Simulation summary

Ga₆Zn₃Ge₂SiAs₃P₉ in Cm, #8 was studied in r²SCAN, where its bulk elastic modulus equals 83 GPa.